First-principles data

Within PBEsol, Ta3NbC4 (space group R-3m) is found to have a heat of formation of -0.7 eV atom⁻¹. Within PBEsol, the neutral point defect Hᵢ in HfPdSn (space group P6₃mc) (36-site supercell) is found to have a near-Fermi-level density of states (DOS, window half-width ≈ 0.4 eV) of 0.269 states/eV per atom. Within HSE06, the neutral point defect V_{Mo} (next to 4 Al, 9 Mo and 1 Ti) in TiMo₅Al₂ (space group R-3m) (32-atom simulation cell, with respect to the elemental phases) (remark: doubtful: it includes the strain energy of another functional's geometry) is found to have a formation energy E_f of -0.4 eV. Hf substituting for Sb in SbAlTe3 (space group P-1) (1 in 6) was studied in r2SCAN, where its theoretical energy of the lowest unoccupied state relative to the highest occupied state equals 0.000 eV. Within LDA, the point defect As_{S} (site 3 of 3) in Y₃CuGeS₇ (space group P6₃) (site fraction 1/14) (remark: doubtful: the moment doesn't fit the electron count, so bands are partly filled on this k-mesh) is found to have a net spin magnetisation per cell of 0.638 Bohr magnetons and a highest spin moment of any atom of 0.288 Bohr magnetons. Within HSE06, a (010)-oriented surface of Ta₃WMo (space group C2/m) (slab thickness = 4.5 Å) is found to have a near-Fermi-level density of states (DOS, window half-width ≈ 0.2 eV) of 0.918 states/eV per atom. Ru substituting for Rh (site 2 of 2) in HfNbRh6 (space group P-6m2) (1 in 18) was studied in TM, where its near-Fermi-level density of states (DOS, window half-width ≈ 0.4 eV) equals 0.834 states/eV per atom. Sc₃Zn₂Ga (space group P4/mmm) was studied in r2SCAN+SOC, where its atomic volume equals 18 A^3/atom.